compound, case, theory, remark, result
clean Ru(0001) surface, "reaction Ta(NtBu)(NMe2)3 → C10H26N4Ta* + H* (by C-H scission; Ta(NtBu)(NMe2)3 = (tert-butylimido)tris(dimethylamido)tantalum) at a full inhibitor layer of (dimethylamino)trimethylsilane (bound by SiMe3(NMe2) → SiC5H14N* + ½ H2; 1.9 per nm²), A = 1.57 nm² per cell", r²SCAN+rVV10, "an unconfirmed saddle; the inhibitors move aside, over an unknown barrier", reacting C-H distance at the transition state 1.60 Å; reacting H-Ru distance at the transition state 1.70 Å; reacting C-Ru distance at the transition state 2.39 Å
clean W(110) surface, "reaction Hf(OtBu)4 → C16H35HfO4* + H* (by C-H scission; Hf(OtBu)4 = tetrakis(tert-butoxo)hafnium) at a full inhibitor layer of pyridine (bound by pyridine → C5H4N* + ½ H2; 4.7 per nm²), A = 1.48 nm² per cell", r²SCAN+rVV10, "the inhibitors move aside, over an unknown barrier", reacting C-H distance at the transition state 1.65 Å; reacting H-W distance at the transition state 1.88 Å; reacting C-W distance at the transition state 2.39 Å